Compound	Space group	Method	Formation energy [eV per atom]	experiment
Hf1 O8 Sn3	P-42m, tetragonal	SevenNet-0 (machine-learned potential)	-2.04	-
hafnium(IV) oxide	Pbca, orthorhombic	DFT (PBEsol)	-3.56	HfO2 (phase not stated): formation enthalpy -1145 kJ/mol, or -3.956 eV/atom (298 K)